According to transition-state theory on optB88-vdW//r2SCAN+rVV10, (2,4-dimethylpentadienyl)(ethylcyclopentadienyl)ruthenium adsorbed on methylated amorphous SiO2 (a model of SiOCH), with 2.8 Si-CH3 and 1.4 OH per nm² (1.45 nm² cell) (remark: not checked against measurements; one patch of a glass that a learned potential made; the slab may have a lower form) has an Arrhenius parameter E_a of molecular desorption at 250 °C of 1.06 eV, a log10 of the first-order rate constant for molecular desorption in s⁻¹ at 150 °C of 5.5, a log10 of the first-order rate constant for molecular desorption in s⁻¹ at 250 °C of 8.0, a log10 of the first-order rate constant for molecular desorption in s⁻¹ at 350 °C of 9.6 and a log10 of the first-order rate constant for molecular desorption in s⁻¹ at 450 °C of 10.7.